DFT results

| crystal | space group | case | functional | remark | result |
|---|---|---|---|---|---|
| ZrPt7Ge2 | #139 | - | mBEEF | - | density of states within about 0.2 eV of the Fermi level 0.260 states/eV per atom |
| Ba2SiO4(0 1 0) surface | #11 | slab thickness = 14.2 Å | MACE-MPA-0 (machine-learned potential) | - | surface energy 0.61 J/m² |
| TiFe4Au | #216 | neutral vacant Au site, 24-atom supercell | DFT-LDA | - | density of states within about 0.4 eV of the Fermi level 1.128 states/eV per atom; spin polarisation near the Fermi level -9.08 %; net spin moment of the cell 23.49 μB; largest spin moment on one atom 1.750 μB |
| Co4GaSe8(0 0 1) surface | #216 | slab thickness = 10.0 Å | HSEsol | - | density of states within about 0.2 eV of the Fermi level 0.252 states/eV per atom |
| Sn3GeS4Se4 | - | neutral S-on-Se antisite (site 3 of 4) in a sheet, 36-atom cell | HSE | - | calculated widest gap near the Fermi level 1.302 eV; calculated gap between filled and empty levels 1.302 eV |
| Sc2AuAg3 | #99 | - | TASK | - | density of states within about 0.4 eV of the Fermi level 0.339 states/eV per atom |
| Ti3C2Si | #194 | Zn substituting for Ti (6-fold site), substituted fraction x = 1/24 | DFT-LDA | doubtful: it includes the strain energy of another functional's geometry | substitution energy 5.56 eV |
| La8PtPd5 | I-4 | - | GGA-PBEsol | - | density of states within about 0.4 eV of the Fermi level 0.986 states/eV per atom |
| Ti2Ge | P63/mmc | - | DFT-LDA | doubtful: it includes the strain energy of another functional's geometry | formation energy -0.63 eV per atom |
| Sr2NiCuP2 | #187 | neutral interstitial P, vs. pure elements, 24 atoms/cell | GGA-PBEsol | - | formation energy 0.78 eV |
| TiMoSTe3 | #156 | Ta substituting for Ti, substituted fraction x = 1/4 | TASK | doubtful: the moment doesn't fit the electron count, so bands are partly filled on this k-mesh | net spin moment of the cell 1.165 μB; largest spin moment on one atom 0.271 μB |
| V3Al | Fm-3m | neutral Al vacancy, 32-atom cell, V-rich | MACE-MPA-0 (machine-learned potential) | - | formation energy 2.31 eV |
| In3AlAs2Sb2 | P1 | neutral Al vacancy, 32-atom cell, from the pure elements | HSE | doubtful: it includes the strain energy of another functional's geometry | formation energy 3.93 eV |
| TiTaSb | #139 | neutral vacant Ti site, vs. pure elements, 30 atoms/cell | HSE | doubtful: it includes the strain energy of another functional's geometry | formation energy 1.39 eV |
| MoCu(1 1 0) surface | #123 | slab thickness = 9.0 Å | r2SCAN+SOC | - | work function 4.29 eV |
| HfZrTiSe6 | #8 | - | HSE06+D3 | - | density 5.932 g/cm³; mean distance to the nearest neighbour 2.603 Å; lattice constant a 14.07 Å; lattice constant b 3.688 Å; lattice constant c 8.956 Å; β of the conventional cell 107.6 ° |
| LaPd4Al2 | I4/mmm | - | r²SCAN | - | density of states within about 0.4 eV of the Fermi level 0.411 states/eV per atom |
| Ca5AuSi2 | #69 | - | HSE03 | doubtful: the average over energy may be far from the value at the Fermi level itself, and can even change the other way | density of states within about 0.4 eV of the Fermi level 0.465 states/eV per atom |
| Ruddlesden-Popper Sr2TiO4(1 0 0) surface | - | slab thickness = 9.7 Å | r²SCAN | - | surface energy 1.17 J/m² |
| Y8RuCu2 | - | (110)-cut slab, with a thickness of about 10 Å, orientation given in the ordered crystal's own axes | GGA-PBEsol | - | work function 3.03 eV |
| Hf2ZrN(1 0 0) surface | #65 | slab thickness = 4.8 Å | r²SCAN | - | mean distance to the nearest neighbour 2.244 Å; distance between the film's outermost nuclei 2.844 Å; shortest distance between two atoms 2.193 Å |
| Mg4La2PtAg(1 1 0) surface | #38 | slab thickness = 5.8 Å | r²SCAN | - | surface energy 1.08 J/m² |
| CaPd2In7(1 0 0) surface | #139 | slab thickness = 4.6 Å | GGA-PBEsol | - | surface energy 0.84 J/m² |
| InBiSe2(11-20) surface | #160 | slab thickness = 6.3 Å | optB86b-vdW | - | electron affinity 3.97 eV |
| Mg2AgInS4 | #121 | Ga substituting for Mg, substituted fraction x = 1/10 | r2SCANh | - | calculated widest gap near the Fermi level 2.061 eV; largest spin moment on one atom 0.118 μB |
| PtAg2Cu3 | #47 | Zn substituting for Ag, substituted fraction x = 1/12 | HISS | - | density of states within about 0.4 eV of the Fermi level 0.227 states/eV per atom |
| Mg4CuO5 | #139 | Au substituting for Cu, substituted fraction x = 1/5 | HSE | - | net spin moment of the cell 3 μB; largest spin moment on one atom 0.736 μB |
| Sn2Si5CGe6 | #1 | neutral vacant Ge site (site 2 of 6), vs. pure elements, 28 atoms/cell | GGA-PBEsol | - | formation energy 1.16 eV |
| Cd6S5Te | #5 | - | WC | doubtful: it includes the strain energy of another functional's geometry | formation energy -0.58 eV per atom |
| AuAg4 | #166 | - | HSE | - | density of states within about 0.2 eV of the Fermi level 0.225 states/eV per atom |
| Zr3Te2Se | #63 | - | BEEF-vdW | - | volume 23.0 Å³ per atom |
| TaNb2Mo3 | Amm2 | - | PET-OMAD-S (machine-learned potential) | - | volume 16.3 Å³ per atom |